Computed values

## reaction [Hf(OH)4(H2O)2] + C10H16N2O8 ⇌ [Hf(C10H12N2O8)(H2O)2] + 4 H2O in aqueous solution, ligand, in any protonation state: ethylenediaminetetraacetate
PBE0-D3(BJ)/SMD//B3LYP-D4 with no outer waters results
remark: not checked against measurements, and ωB97M-V/SMD's mean absolute error on binding constants is 8.1 log units
log10 of the equilibrium constant at 25 °C: 34.9

## the gas-phase dissociative ionization e⁻ + SiCl3I → SiCl2I + Cl⁺ + 2 e⁻
ωB97M-V//ωB97X-D3(BJ) results
remark: not checked against measurements
thermochemical threshold energy at 0 K: 17.59 eV

## clean (100) facet of the cubic polymorph of TaN (distorted structure), C atom (bonded to H and 2 C, and to Ta of the surface; C-C 1.37 to 1.49 Å, C-surface Ta 2.78 Å; one of 2 alike) of intact adsorbed pyridine, adsorbed at a surface density of 0.65 × 10¹⁴ per cm²
r2SCAN ΔSCF on r2SCAN+rVV10 geometries results
remark: its lab check passed, but had no case like this; the thin slab distorts; the surface is metastable, as it has a lower form; the slab is probably too thin, so it may be 0.4 eV off
core-level C 1s binding energy (from the Fermi level, calibrated to one measured line): 284.60 eV

## bare Ir(111) surface, surface Ir atom (bonded to 9 Ir, and to F of the adsorbate; 0.1 Å above the adsorbate-free surface's top heavy atom) beside adsorbed atomic F, adsorbed at a surface density of 0.98 × 10¹⁴ per cm²
r2SCAN on r2SCAN+rVV10 geometries results
Bader charge of Ir (ground state): 0.32 e
Bader charge of Ir (with the core hole, counting its charge): 0.13 e

## reaction Cu(NH3)(g) → Cu(g) + NH3(g)
B2GP-PLYP-D3(BJ)//ωB97X-D3(BJ) results
remark: not checked against measurements
bond dissociation energy at 0 K: 0.52 eV

## Ru(0001) surface with a 1/4 ML p(2×2) oxygen adlayer in hcp hollow sites, F atom (bonded to B, and to Ru of the surface) of intact adsorbed BF3, adsorbed at a surface density of 0.99 × 10¹⁴ per cm²
r2SCAN on r2SCAN+rVV10 geometries results
Bader charge of F (ground state): -0.81 e
Bader charge of F (with the core hole, counting its charge): -0.06 e
adsorbate's gain of Bader electrons with the core hole (which overstates the charge transfer): 0.24

## the gas-phase dissociation MoO2Cl(NEtMe) → MoO2(NEtMe) + Cl
ωB97M-V//ωB97X-D3(BJ) results
remark: not checked against measurements
bond dissociation energy at 0 K: 4.24 eV

## Al6Re [No. 63], Re interstitial (Re_i)
PBEsol + dilute-defect thermodynamics results
remark: not checked against measurements; a host atom left its site as it relaxed; may depend on the cell's size
effective formation energy at low temperature (stoichiometric crystal): 2.60 eV

## amorphous SiCN:H with a hydrogen content of 21 at.% (simulation cell Si46N32C26H28), one CO2 molecule, migration saddle point at a single cell's bottleneck, within a ring of 10 Si, 6 C and 4 N, nearest atom of the unperturbed glass 1.66 Å from the center, O–H the shortest contact at 2.18 Å
r2SCAN+rVV10 results
remark: the glass is a bond-switching model; for the intact gas, which may also react with the glass
harmonic wavenumber of the guest with the glass held still (7th highest mode): 80 cm-1
harmonic wavenumber of the guest with the glass held still (8th highest mode): 80 cm-1

## gas-phase dissociative ionization e⁻ + GeMe2(CF3) → GeMe(CF3)⁺ + CH3 + 2 e⁻
ωB97M-V//ωB97X-D3(BJ) results
remark: not checked against measurements
thermochemical threshold energy at 0 K: 10.87 eV

## amorphous SiO2 with 4.1 Si-CH3 per nm², band of the C-H stretch of CH3 bonded to Si (one mode per cell), cell covering 1.5 square nanometres
r2SCAN+rVV10 results
remark: such values missed their lab check in r2SCAN+rVV10; one small patch, and a learned potential made the glass
harmonic wavenumber: 3277 cm-1
anharmonic wavenumber (Morse estimate): 3152 cm-1
harmonic wavenumber with D in place of H: 2411 cm-1

## gaseous SrI2, name: strontium diiodide
binary-encounter-Bethe (BEB) theory on Hartree-Fock orbitals with an ωB97M-V threshold results
remark: not checked against measurements
electron-impact ionization rate coefficient (Maxwellian electrons, kT = 2 eV): 1.4e-15 m³/s
electron-impact ionization rate coefficient (Maxwellian electrons, kT = 3 eV): 8.9e-15 m³/s
electron-impact ionization rate coefficient (Maxwellian electrons, kT = 5 eV): 4.3e-14 m³/s
electron-impact ionization rate coefficient (Maxwellian electrons, kT = 10 eV): 1.6e-13 m³/s